| Formula | Symmetry | Case | Method | Remark | Result |
|---|---|---|---|---|---|
| gas-phase dissociation Ti(NMe2)3(SMe) → Ti(NMe2)2(SMe) + NMe2 | - | - | ωB97M-V//ωB97X-D3(BJ) | not checked against measurements | BDE at 0 K 3.26 eV |
| bare monoclinic ZrO2(-111) | - | C atom (bonded to H, C and 2 Co) of intact adsorbed dicobalt hexacarbonyl tert-butylacetylene, coverage 0.75 per nm² | r2SCAN ΔSCF on r2SCAN+rVV10 geometries | not checked against measurements; at best metastable, as a reacted form is lower | initial-state part of the C 1s shift (relative to C bonded to H, C and 2 Co in gaseous CCTBA) -0.52 eV |
| hydroxylated bixbyite In2O3(111), with 3.4 bridging OH per nm² | - | F atom (in C2F3O2; bonded to C; one of 3 alike) of the adsorbed product of the step OH* + CF3COOH → O2CCF3* + H2O, coverage 0.56 per nm² | HSE06 ΔSCF on r2SCAN+rVV10 geometries | not checked against measurements; the product may have lower forms | EB(F 1s) − EB(F 1s, F bonded to C in CF3COOH gas) -1.62 eV |
| amorphous mixed oxide of indium, gallium and zinc in the atomic proportions 2:3:1 | - | O atom (bonded to 1 In and 2 Ga at 1.85 to 2.22 Å), quenched structure 6, no defects | r²SCAN | such values missed their lab check; a learned potential made the glass | ¹⁷O QCC (C_Q) -4.85 MHz; EFG asymmetry parameter η 0.69 |
| reaction Ru(MeCp)2* → Ru(cyclo[C(CH2)CHCHCHCH])(MeCp)* + H* on Ru(0001) precovered with 7.5 CO per nm² | - | in-plane cell area 1.59 nm² | optB88-vdW//rev-vdW-DF2 | the same calculation in rev-vdW-DF2 missed its lab check on clean surfaces' barriers; any barrier to entering the layer is left out | apparent activation energy relative to the gas-phase reactant -1.10 eV |
| Ta_4 cluster on the clean ZrN(100) surface | - | no chemical reaction with the support | RPBE | the same calculation in r2SCAN+rVV10 missed its lab check; the program warned about an electronic state | E(heaped or upright) − E(flat-lying) 2.29 eV |
| the reaction cyclo[CH2CHCHCHCHCHCHCH]* + O* → cyclo[CCHCH2CHCHCHCHCH]* + OH* on Rh(100) | - | - | rev-vdW-DF2 | this method missed its lab check | barrier height from the separately adsorbed reactants 1.03 eV |
| V_O + H near the interface of a-HfO2 on a-Al2O3 | - | d_int = 5.0 Å (in a-Al2O3, from interface #1) | HSE06 | one site in one model; a metastable level; the glass itself may hold the carrier; the passivant doesn't stay bonded at the defect; this method missed its lab check | defect level (+2/+1) above EV of a-HfO2 0.49 eV |
| intermediate of the gas-phase ligand exchange Ta((CH3)3CN)(N(CH3)2)3 + SiH2I2 → Ta((CH3)3CN)(N(CH3)2)2I + SiH2IN(CH3)2 | - | S = 0, new bonds formed and old bonds not yet broken | ωB97X-D3(BJ) | - | distance between the Ta and N atoms whose bond is broken in the reaction 2.23 Å; Mayer bond order for the tantalum–nitrogen bond that undergoes cleavage in the reaction 0.49; distance between the Si and I atoms whose bond is broken in the reaction 2.52 Å; Mayer bond order for the silicon–iodine bond that undergoes cleavage in the reaction 0.87; Ta–I distance (bond formed in the reaction) 2.94 Å; MBO of the Ta–I bond that forms in the reaction 0.49 |
| (-111) face of monoclinic-phase HfO2 hydroxylated to 2.3 terminal and 2.3 bridging OH nm⁻² with 2.3 coadsorbed H2O nm⁻² | - | F atom (bonded to Hf of the surface; accepting an H bond from O) of reacted NF3 (split into FNO (with O from the slab, with no bond to the surface) and 2 × F (on Hf)), surface concentration Γ = 0.76 nm⁻² | r2SCAN+rVV10 | other products may be lower | F(adsorbate)-Hf(surface) bond distance 2.03 Å; acceptor···H separation in the H bond accepted from O–H 1.76 Å; vertical position with respect to the top non-H surface atom prior to adsorption -0.4 Å |
| cadmium-doped 4H-SiC (P6_3mc) containing 3.0×10²¹ cm⁻³ of substitutional Cd_Si (6.25% of that sublattice) | - | periodic neutral impurity centers of 3m symmetry, hexagonal site with a first shell of 4 C, pristine r2SCAN lattice vectors, non-SOC calculation | r²SCAN | not checked against measurements; another form is close in energy, and other methods may prefer it; the conduction band edge is ill-defined | shift due to doping of the lowest-lying minority-spin state of the split conduction band minimum (CBM) -0.011 eV; spectral weight of the lowest component of the split conduction band minimum in the minority-spin channel 21 %; doping-induced energy shift of the second-lowest CBM sublevel, minority spin 0.186 eV; CBM spectral weight in the second lowest of its split levels (minority spin) 24 %; doping-induced shift of the third-lowest level into which the conduction band edge splits, minority spin 0.584 eV; percentage spectral weight of the third-lowest split CBM level, minority-spin channel 32 % |
| aqueous oxidation of the Si-Ge bond of Si(OH)-Ge at a corner of a ten-atom cage cut from silicon and capped with H, as on a (111) face, with Si elsewhere (a cluster model of SiGe) by HO2⁻ | - | 3 additional explicit water molecules, 1 M etchant, stepwise oxidation | ωB97M-V/SMD//B3LYP-D4 | this method missed its lab check | electronic energy of the entrance-channel complex relative to the separated-reactant asymptote -76.0 kJ/mol; Eel(TS1, Si-O formation) − Eel(separated reactants) -42.9 kJ/mol; electronic energy of the adduct intermediate relative to the separated reactants -72.3 kJ/mol; ΔEel of the second saddle point vs. separated reactants, Ge-O forms, Si-Ge breaks and O-O breaks -45.7 kJ/mol; Eel(product complex) − Eel(separated reactants) -501.7 kJ/mol |
| amorphous In-Ga-O with In:Ga = 1:5 | - | O atom (bonded to 1 In and 2 Ga; 3.15 Å from the defect) at an O vacancy holding one H (charge +1; as H on metal; the missing O was bonded to 1 In and 2 Ga; nearest metals Ga at 1.9 Å, Ga at 2.1 Å, In at 2.2 Å, Ga at 3.6 Å and Ga at 3.6 Å) | r²SCAN | such values missed their lab check; a learned potential made the glass; the sign means little, as η is near 1 | ¹⁷O QCC (C_Q) -5.49 MHz; EFG asymmetry parameter η 0.98 |
| amorphous Ga-Zn-O with Ga:Zn = 2:1 | - | O atom (bonded to 2 Ga and 1 Zn; 3.66 Å from the defect) at interstitial H (charge -1; as H on metal; nearest metals Zn at 1.6 Å, Zn at 1.7 Å, Zn at 2.8 Å, Ga at 3.0 Å and Zn at 3.1 Å) | HSE06 on r2SCAN geometries | such values missed their lab check; a learned potential made the glass; usually not the lowest form at this charge | ¹⁷O QCC (C_Q) 5.77 MHz |
| the reaction SiH4* + Cl* → SiH3* + HCl* on Si-terminated tetragonal MoSi2(112) precovered with 4.8 Cl per nm² | - | 1.24 nm² cell | rev-vdW-DF2 | not checked against measurements; the surface itself rearranges; the layer rearranges into a higher form than its reference, and a lower one may exist | reaction energy relative to isolated adsorbed species, without coadsorbate interactions 0.59 eV |
| one Sc atom on free-standing monolayer 1H-MoSe2 with two Se vacancies, one in each face and as close as they can be | - | where it lands | r2SCAN+rVV10 | this method missed its lab check | atom–sheet distance, measured from the sheet's mid-plane 2.08 Å |
| Si(110) slab with every first-layer Si singly terminated by H | - | Cl atom (bonded to Si of the surface) of reacted ClF3 (split into Cl (on Si) and 3 × F (on Si)), surface concentration Γ = 0.80 nm⁻² | r2SCAN+rVV10 | other products may be lower | Cl(adsorbate)-Si(surface) bond distance 2.09 Å; vertical position with respect to the top non-H surface atom prior to adsorption -0.2 Å |
| alpha-quartz SiO2 | P3221 | F on O's site next to Hf on Si's site, net spin 0 μB at charge +1 and 1 μB at charge 0, in a metastable form at charge 0 | r²SCAN | it has rearranged away from the named sites; one charge is never the lowest (negative U); one vibration describes it poorly; from an extrapolated curve; such values missed their lab check | Huang-Rhys parameter for charge state 0, from the relaxed geometry of charge state +1 91 |
| a-Si3N4 (NH2 areal density = 4.3 nm⁻², NH areal density = 4.3 nm⁻²) | - | etch step (*N)SiF3 + HF(g) → *NH + SiF4(g) (HF breaking the last Si-N back bond, with a neighbouring group of the surface as the proton's relay; once the site has reacted with 2 HF), Si site, reactant r(Si-F) = 1.58, 1.58, 1.58 Å and r(Si-N) = 1.67 Å, rupture of the 1.67 Å bond, A_cell = 1.16 nm² | rev-vdW-DF2//r2SCAN+rVV10 | not checked against measurements; its edge-sharing tetrahedra may be unusually reactive; one patch of a glass that a learned potential made; one site of one small amorphous model; the surface is metastable, as it has a lower form | reaction energy ΔEr (free reactants → free products) 0.07 eV |
| ring fragment cyclo[C(CH3)(SiCl3)CHCHCHCH] on Si-terminated ZrSi2(021), axes c < a < b | - | - | detailed balance with unit sticking on optB88-vdW//rev-vdW-DF2 | the same calculation in rev-vdW-DF2 missed its lab check on binding energies | log10 of the rate constant for desorption in s⁻¹ at 200 °C 6.6; log10 of the rate constant for desorption in s⁻¹ at 300 °C 8.7; log10 of the rate constant for desorption in s⁻¹ at 400 °C 10.2 |
| amorphous In-Zn-O with In:Zn = 2:1 | - | O atom (neighbours Zn at 2.02 Å (which has 4 O), In at 2.10 Å (5 O), In at 2.25 Å (6 O), In at 2.28 Å (6 O); 2.65 Å from the defect) at an O vacancy holding one H (charge +1; as H on metal; the missing O was bonded to 3 In and 1 Zn; nearest metals In at 2.0 Å, Zn at 2.2 Å, In at 2.2 Å, In at 2.7 Å and Zn at 3.3 Å) | HSE06 on r2SCAN geometries | such values missed their lab check; a learned potential made the glass | ¹⁷O QCC (C_Q) 2.77 MHz; EFG asymmetry parameter η 0.74 |
| pristine tungsten (110) substrate | - | Cl atom (in BCl2; bonded to B, and to 2 W of the surface) of the adsorbed product of the step BCl3 → BCl2* + Cl*, surface concentration Γ = 0.88 nm⁻² | r2SCAN on r2SCAN+rVV10 geometries | the product may have lower forms | ground-state Bader charge of Cl -0.68 e; Bader charge on core-ionised Cl, counting the hole's positive charge -0.14 e; extra electrons in the adsorbate's Bader volumes with the core hole relative to the ground state (overestimate of charge transfer) 0.67 |
| amorphous Ga-Zn-O with Ga:Zn = 1:5 | - | H atom (neighbours Zn at 1.78 Å (which has 3 O), Zn at 1.78 Å (3 O), Zn at 1.85 Å (3 O); nearest O at 2.89 and 2.92 Å) at an O vacancy holding one H (charge +1; as H on metal; the missing O was bonded to 4 Zn; nearest metals Zn at 1.6 Å, Zn at 2.0 Å, Zn at 2.1 Å, Zn at 2.9 Å and Zn at 3.5 Å) | HSE06 on r2SCAN geometries | such values missed their lab check, which had only other elements; a learned potential made the glass | ²H quadrupolar coupling constant (C_Q) -0.043 MHz; EFG asymmetry parameter η 0.41 |
| gas-phase dissociation Hf(SiCl3)(NMe2)3 → Hf(NMe2)3 + SiCl3 | - | - | r2SCAN-D4//ωB97X-D3(BJ) | not checked against measurements | BDE at 0 K 3.34 eV |
| Cu | Fm-3m, no. 225 | pair of substitutional cobalt (replacing copper) and interstitial carbon atoms, cell with 108 lattice sites, defect–defect distance 1.77 Å, 4 bridging host atoms, C 5-fold coordinated to Cu | r²SCAN | - | nearest C–Cu separation 1.92 Å |
| TS of the protolysis HfH(CH3O)3(g) + H2(g) → HfH2(CH3O)2(g) + CH3OH(g) | - | on the singlet surface | ωB97X-D3(BJ) | - | incipient H–O bond distance 1.20 Å; forming-bond H-O Mayer BO 0.41 |
| monoclinic HfO2(010) slab contacted on both sides by TiN(001), with a surplus of 3.7 O atoms nm⁻² | - | Hf atom (bonded to 6 O at 1.99 to 2.27 Å; 3.4 Å from the defect's centre; 3.5 Å into the monoclinic HfO2(010) from the electrode's outer plane) at La on Hf's site (2.8 Å into the monoclinic HfO2(010) from the electrode's outer plane) in a stack | PBEsol ΔSCF on r2SCAN geometries | atoms' shifts narrowly missed their lab check; one small model of the interface; the oxide's binding energies are probably too high | Hf 4f binding energy relative to gas-phase HfF4 (solid referenced to the Fermi level, gas to the vacuum level) -9.01 eV |
| ZB GaAs | - | complex formed by a silicon substitutional on arsenic and a silicon substitutional on arsenic, charge -1, spin 1/2, about C2v symmetry, nucleus: As with 4 Ga at 2.45 to 2.46 Å, 4.01 Å from the atom with the most spin, mean of 2 alike | HSE06 | probably depends on the cell's size | quadrupole coupling constant e²qQ/h of ⁷⁵As -23.8 MHz; EFG asymmetry parameter η 0.38; Voronoi spin population of the atom 0.011 electrons; Np↑ − Np↓ in the atom's PAW sphere 0.006 electrons; atomic d spin population ρd (PAW sphere) 0.001 electrons |
| Ga_Al near the a-Al2O3/a-InGaZn4O7 interface | - | 1.8 Å into the amorphous Al2O3 from interface 2, at a site bonded to 5 O, Fermi level at the VBM of amorphous InGaZn4O7, against α-Ga and fcc Al | r²SCAN | one site in one model; not converged with the cell's size; not checked against measurements | ΔHf (q = +2) 3.61 eV |
| wurtzite GaN | P63mc | Ca on Ga's site next to Zn on Ga's site, charge -1, spin 1/2, about Cs symmetry, nucleus: Ca with 4 N at 2.21 to 2.26 Å, part of the defect, 2.23 Å from the atom with the most spin | r2SCAN on HSE06 geometries | the isotropic part lacks core polarization | a_iso for calcium-43 -11.1 MHz; anisotropic ⁴³Ca hyperfine constant b (A∥ = a + 2b) -6.29 MHz |
| Zn_Al near the a-Al2O3/a-InGaZnO4 interface | - | within a-Al2O3, 0.4 Å beyond interface 2, first shell of 4 O | HISS | one site in one model; involves a charge at which the stack's own anions bond to each other; not converged with the cell's size; the same calculation in HSE06 missed its lab check | effective U for charge state 0 -0.37 eV |
| O vacancy with added NH near the interface of SiO2 on Si(001) (model 2) | - | d_int = 0.2 Å (in a-SiO2, from interface #1) | r²SCAN | one site in one model; not checked against measurements | ΔE_pass vs. N2 and H2 molecules, Fermi level at the Si midgap (exothermic < 0) -2.91 eV; ΔE_pass for NH3 → H2 passivation (exothermic < 0), EF at midgap of Si -1.92 eV |